Simulation summary

Ti-doped t-Hf0.25Zr0.75O2 (P42/nmc, 3.12% Ti on cation sites), zero external stress, random alloy modelled by one Zr24Hf7TiO64 SQS by r²SCAN+rVV10 -> V/N_cation 33.36 Å3